Computed values

vdW-DF-cx run on SnCuPd2 (space group P4/mmm, no. 123) finished: DOS within ~0.4 eV of EF = 0.480 states/eV per atom
GFN1-xTB (tight binding) run on W2Ti2Mo4Se15S (space group P1) finished: DOS within ~0.4 eV of EF = 0.459 states/eV per atom
r²SCAN run on AlCu5Co2 (space group Pmm2, no. 25) finished: DOS within ~0.4 eV of EF = 0.425 states/eV per atom, near-EF spin polarization = -28.14 %, largest atomic spin magnetic moment = 1.776 Bohr magnetons
LDA run on FeNiSe4 (space group P21/c) finished: DOS within ~0.4 eV of EF = 0.660 states/eV per atom, largest atomic spin magnetic moment = 0.000 Bohr magnetons
GGA-PBEsol run on Cu2RuTa (space group I4/mmm, no. 139) finished: DOS within ~0.4 eV of EF = 0.371 states/eV per atom
LAK run on PbSn2HgTe4 (space group Pmmm), Au substituting for Sn, 1 in 8 finished: DOS within ~0.4 eV of EF = 0.303 states/eV per atom
OFR2 run on GaAgLa6 (space group C2/m, no. 12) finished: DOS within ~0.4 eV of EF = 1.203 states/eV per atom
HSE run on YCu3P2 (space group P-1), neutral P vacancy (5-fold site), 24-atom cell finished: DOS within ~0.4 eV of EF = 0.186 states/eV per atom
r2SCAN+rVV10 run on Fe3Zr2Ge (space group P63/mmc, no. 194) finished: DOS within ~0.4 eV of EF = 0.500 states/eV per atom, near-EF spin polarization = -4.43 %, largest atomic spin magnetic moment = 2.352 Bohr magnetons
SG4 run on SnAg2Au (space group I-4m2, no. 119), Pt substituting for Ag (site 1 of 2), 1-in-16 replacement finished: DOS within ~0.4 eV of EF = 0.238 states/eV per atom
HISS run on D019 GaFe3 (space group P63/mmc, no. 194) finished: DOS within ~0.4 eV of EF = 0.345 states/eV per atom, near-EF spin polarization = -30.09 %, largest atomic spin magnetic moment = 3.111 Bohr magnetons [experiment: GaFe3 (Fm-3m): ordered moment 2.18 μB (for Fe, 298 K, site D)]
HSE12 run on cubic Laves phase Os2Th, neutral Th vacancy, cell size N_atoms = 24 finished: DOS within ~0.4 eV of EF = 0.577 states/eV per atom
LDA run on InSc2Mg (space group Cmcm, no. 63), Cd substituting for In, 1-in-12 replacement finished: DOS within ~0.4 eV of EF = 0.851 states/eV per atom
r2SCAN+D3(BJ) run on ZrHf3Se4Te4 (space group P3m1, no. 156), As substituting for Te (site 2 of 4), 1-in-12 replacement finished: DOS within ~0.4 eV of EF = 0.173 states/eV per atom
WC run on L12 Rh3V finished: DOS within ~0.4 eV of EF = 0.752 states/eV per atom
r²SCAN run on ordered Si0.5Ge0.25Sn0.25 (space group R-3m, no. 166), B substituting for Si (next to 3 Ge and 1 Sn), 1-in-16 replacement finished: DOS within ~0.4 eV of EF = 0.098 states/eV per atom
BLYP run on ZnIrSr2 (space group R3m, no. 160), Zr substituting for Sr (site 1 of 2), 1-in-14 replacement finished: DOS within ~0.4 eV of EF = 0.583 states/eV per atom
MS-PBEl run on Y2NO (space group R-3m, no. 166), As substituting for N, 1-in-7 replacement finished: DOS within ~0.4 eV of EF = 0.257 states/eV per atom
GGA-PBEsol run on PtNi5Fe4V2 (space group I4mm, no. 107) finished: DOS within ~0.4 eV of EF = 0.885 states/eV per atom, near-EF spin polarization = -14.82 %, largest atomic spin magnetic moment = 2.538 Bohr magnetons, formation energy referenced to the P4/mmm phases of VFe2Pt3 and VFe2Ni3 = -6.506 meV atom⁻¹
r²SCAN run on Ag2Sc2CdInAl2 (space group Cmmm) finished: DOS within ~0.4 eV of EF = 0.582 states/eV per atom, formation energy referenced to the Pmmm phases of AgScInAl and AgScCdAl = 2.426 meV atom⁻¹
r²SCAN run on C15 Co2Nb finished: DOS within ~0.4 eV of EF = 1.426 states/eV per atom
GGA-PBEsol run on Co3Rh (space group Pm-3m, no. 221), Cu substituting for Rh, 1-in-8 replacement finished: DOS within ~0.4 eV of EF = 1.329 states/eV per atom, near-EF spin polarization = -37.68 %, net spin magnetic moment per cell = 44.59 Bohr magnetons, largest atomic spin magnetic moment = 1.741 Bohr magnetons
GGA-PBEsol run on Fe9ZrHf2 (space group R-3m, no. 166) finished: DOS within ~0.4 eV of EF = 1.080 states/eV per atom, near-EF spin polarization = -9.93 %, largest atomic spin magnetic moment = 1.747 Bohr magnetons
r2SCAN+D3(BJ) run on 1T-VSe2, Sn substituting for Se, 1-in-18 replacement finished: DOS within ~0.4 eV of EF = 0.563 states/eV per atom, near-EF spin polarization = 79.93 %, net spin magnetic moment per cell = 12.96 Bohr magnetons, largest atomic spin magnetic moment = 1.651 Bohr magnetons